Calculated properties

compound, space group, system, functional, remark, smallest-magnitude principal value of the ²⁹Si hyperfine tensor [MHz], middle principal silicon-29 HFC value by magnitude [MHz], ²⁹Si principal hyperfine coupling constant of largest magnitude [MHz]
diamond cubic Si, Fd-3m, "Be on Si's site, charge -1, spin 1/2, about C3v symmetry, nucleus: Si with 1 Be at 2.20 Å and 3 Si at 2.35 to 2.37 Å, 3.65 Å from the atom with the most spin, mean of 3 alike", HSE06, probably depends on the cell's size; the isotropic part lacks core polarization, -2.46, -2.77, -12.5